Calculated properties

La3Te2S (space group P-3m1)
functional: r2SCAN meta-GGA
ΔEf: -2.02 eV atom⁻¹

AgSeO3 (space group P-1)
functional: DFT-LDA
remark: doubtful: it includes the strain energy of another functional's geometry
ΔEf: -0.64 eV atom⁻¹

high-pressure orthorhombic iron tetraphosphide
functional: PET-OMat-S (machine-learned potential)
ΔEf: -0.39 eV atom⁻¹

LiMgPdSn-type TiFeCoSn
functional: r2SCAN+rVV10
remark: doubtful
ΔEf: -0.24 eV atom⁻¹